Computed values

Crystal & Space group & Case & Theory & Remark & Result \\
\hline
splitting of Co(CO)$_{2}$(NO)* into Co(CO)(NO)* + CO* on the mixed cobalt/silicon-terminated CoSi$_{2}$(110) surface & - & - & harmonic transition-state theory on r²SCAN+rVV10//rev-vdW-DF2 & the same calculation in rev-vdW-DF2 missed its lab check on barriers; the saddle has no imaginary mode on a rigid slab & log10 k$_{fwd}$ (s⁻¹) at 200 °C 12.1; log10 k$_{fwd}$ (s⁻¹) at 300 °C 12.1; log10 k$_{fwd}$ (s⁻¹) at 400 °C 12.1; log10 of the backward rate constant in site⁻¹ s⁻¹ at 300 °C and unit coverages 7.2 \\
a shorted capacitor of polar (Pca21) Hf0.5Zr0.5O2 (111) between Pt(111) electrodes & - & 6 cation planes thick, ordered alloy, fcc Pt strained to fit the film, abrupt single-domain model, polarization counted from cubic fluorite, polarized from bottom to top, with one O vacancy just under cation plane 2 from the bottom (by its place in the cubic fluorite), on a site that is fourfold in the bulk, one per 45 Å², neutral cell & r²SCAN+rVV10 & not checked against measurements; an electrode reconstructed & electron donation from the defect to the bottom electrode (BE) atoms by Bader partitioning 1.09; defect-induced Bader electron gain of the top electrode's own atoms -0.10 \\
amorphous In-Zn-O with In:Zn = 1:5 & - & Zn atom (bonded to 4 O; 3.05 Å from the defect) at interstitial H (charge -1; as a hydroxyl; nearest metals Zn at 2.4 Å, Zn at 2.5 Å, Zn at 2.7 Å, Zn at 2.8 Å and In at 2.8 Å) & HSE06 on r²SCAN geometries & such values missed their lab check; a learned potential made the glass; it may ionize in a larger cell; metals trap two of the electrons, and in HSE06 such forms are almost never as stable as charge +1; includes a lasting rearrangement of the glass & ⁶⁷Zn NMR quadrupolar coupling parameter C_Q -29.1 MHz \\
wurtzite AlN & P63mc & Ge on Al's site next to Zr on Al's site, in its lowest form at each charge & r2SCAN meta-GGA & not checked against measurements & Ω$_{rel}$ at q = 0 15.3 Å^3; rate of change of formation energy with (001) in-plane biaxial tensile strain at charge 0 -265 meV/%; minimum ∂E$_{form}$/∂ε over orientations, uniaxial tension along [100] with lateral relaxation, charge state 0 -109 meV/%; strain derivative of the defect formation energy for uniaxial stress along [100] (tensile strain positive), charge state 0, maximum over defect orientations -88 meV/% \\